DFT-LDA predicts that MnPBr (1 0 0) [Pca2₁] (8.8 Å film) (remark: not the ground state; doubtful: it includes the strain energy of another functional's geometry) has a surface formation energy of 0.60 J/m2.
r2SCAN meta-GGA predicts that the (10-10) surface of TiNb3Ru6Al2 [P-3m1] (11.3 Å film) (remark: doubtful: it includes the strain energy of another functional's geometry) has a surface formation energy of 2.85 J/m2.
MS2 gives Si₃Ge₂C₃ (1 1 0) [Fmm2] (11.9 Å film) (remark: doubtful: it includes the strain energy of another functional's geometry) a surface formation energy of 1.87 J/m2.
r2SCAN+rVV10 gives bcc In (1 1 1) (18.7 Å film) (remark: doubtful: it includes the strain energy of another functional's geometry) a surface formation energy of 0.42 J/m2. In experiments on In (I4/mmm), the mean surface energy is 0.63 J/m² (generally measured just below melting point).
DFT (PBEsol) gives the (001) surface of FeTi2S2Se2 [C2/m] (10.5 Å film) (remark: doubtful) a surface formation energy of 1.37 J/m2.
DFT (PBEsol) gives CoRu₃ (0 0 1) [C2/m] (13.7 Å film) a surface formation energy of 3.28 J/m2.
PET-OMat-S (machine-learned potential) predicts that epsilon-FeSi-type NiSi (0 0 1) (6.8 Å film) has a surface formation energy of 0.89 J/m2.
DFT (PBEsol) gives the (11-20) surface of Pb2SSe [R-3m] (4.2 Å film) a surface formation energy of 0.27 J/m2.
MACE-MPA-0 (machine-learned potential) predicts that cubic AlP (1 1 0) (3.8 Å film) has a surface formation energy of 0.75 J/m2.
r2SCAN+rVV10 gives the (001) surface of RbSO2F [P21/m] (6.8 Å film) (remark: doubtful: it includes the strain energy of another functional's geometry) a surface formation energy of 0.17 J/m2.
RPBE+D3 predicts that CdMgSSe (112̄0) [P3m1] (6.2 Å film) (remark: doubtful: it includes the strain energy of another functional's geometry) has a surface formation energy of 0.57 J/m2.
PET-OMAD-S (machine-learned potential) gives vacancy-ordered double perovskite WRb₂Cl₆ (1 1 1) [Fm3̄m] (5.7 Å film) a surface formation energy of 0.08 J/m2.
DFT (PBEsol) predicts that CuAl2-type In₂Ag (1 0 1) (4.3 Å film) has a surface formation energy of 0.71 J/m2.
DFT (PBEsol) predicts that AlCrMo (1 1 0) [I4mm] (8.7 Å film) (remark: doubtful) has a surface formation energy of 2.41 J/m2.
DFT (PBE) gives WTaGe₂Si₂ (1 0 0) [C2/m] (12.3 Å film) a surface formation energy of 1.71 J/m2.
r2SCAN meta-GGA gives ordered W₀.₅Mo₀.₅Si₂ (1 0 0) [C2/m] (4.1 Å film) (remark: doubtful: it includes the strain energy of another functional's geometry) a surface formation energy of 2.37 J/m2.
DFT (PBE) gives β-Co (1 1 0) (4.9 Å film) (remark: doubtful: it includes the strain energy of another functional's geometry) a surface formation energy of 3.34 J/m2. Experimentally, Co (Fm-3m) has a mean surface energy of 1.95 J/m² (solid at melting point).
r2SCAN meta-GGA gives the (11-20) surface of In2AlAs2Sb [P3m1] (8.6 Å film) a surface formation energy of 0.47 J/m2.
EAM (force field) predicts that the (010) surface of WMo3 [Immm] (6.7 Å film) has a surface formation energy of 2.28 J/m2.
r2SCAN meta-GGA predicts that the (110) surface of CuInTe2 [I-42d] (6.7 Å film) has a surface formation energy of 0.34 J/m2.
DFT-LDA predicts that SnHfO₄ (0 1 0) [Cmmm] (6.8 Å film) (remark: doubtful: it includes the strain energy of another functional's geometry) has a surface formation energy of 1.28 J/m2.
DFT (PBE) gives the (010) surface of W2Si3Ge [Amm2] (4.6 Å film) (remark: doubtful: it includes the strain energy of another functional's geometry) a surface formation energy of 2.01 J/m2.
revPBE predicts that the (010) surface of HfSiO4 [Cmmm] (6.5 Å film) (remark: doubtful: it includes the strain energy of another functional's geometry) has a surface formation energy of 0.72 J/m2.
DFT (PBEsol) gives Ti₂NO (112̄0) [R3̄m] (7.5 Å film) a surface formation energy of 2.59 J/m2.